compound & space group & system & method & result \\
\hline
LuSiGeNbO8 & I-4m2 & on the lattice of LaSiGeNbO8 & DFT-LDA & average distance from each atom to its closest neighbor 1.789 Å; mean bond length between the Lu site and its 8 nearest neighbours 2.306 Å \\
SbScTe₃ & - & ultrathin sheet & DFT (PBE) & average distance from each atom to its closest neighbor 2.935 Å; thickness between the outermost atoms 7.247 Å; unit-cell edge length a 4.205 Å; lattice constant b 7.347 Å; mean bond length between the Sc site and its 6 nearest neighbours 2.973 Å \\
SSe₃Ti₂ & - & ultrathin sheet & DFT (PBEsol) & average distance from each atom to its closest neighbor 2.460 Å; thickness between the outermost atoms 3.143 Å; unit-cell edge length a 3.431 Å; lattice constant b 5.965 Å; mean bond length between the Ti site and its 6 nearest neighbours 2.500 Å \\
CrN₃Ti₂ & P3̄m1, No. 164 & +2.25% [11̄00]/[0001] shear strain & r2SCAN meta-GGA & average distance from each atom to its closest neighbor 2.086 Å; smallest first-neighbour distance of titanium 2.097 Å; maximum first-shell bond length around titanium 2.165 Å \\
tetragonal Ba₂CoO₇Si₂ & - & +1.5% [110]/[001] shear strain & DFT (PBEsol) & average distance from each atom to its closest neighbor 1.831 Å; smallest first-neighbour distance of silicon 1.613 Å; maximum first-shell bond length around silicon 1.680 Å \\
O₄SiSn & I4₁md, No. 109 & ε = +1% along [001], all other strain components zero & DFT (PBE) & average distance from each atom to its closest neighbor 1.831 Å; smallest first-neighbour distance of tin 2.041 Å; maximum first-shell bond length around tin 2.080 Å \\
GeIrNiSi & Pmn2₁, No. 31 & +3% [010]/[001] shear strain & DFT (PBEsol) & average distance from each atom to its closest neighbor 2.382 Å; smallest first-neighbour distance of germanium 2.381 Å; maximum first-shell bond length around germanium 2.825 Å \\
La₄LuO₁₂Sc₃ & P1̄, No. 2 & +4.5% [010]/[100] shear strain & r2SCAN meta-GGA & average distance from each atom to its closest neighbor 2.162 Å; smallest first-neighbour distance of scandium 2.058 Å; maximum first-shell bond length around scandium 2.175 Å \\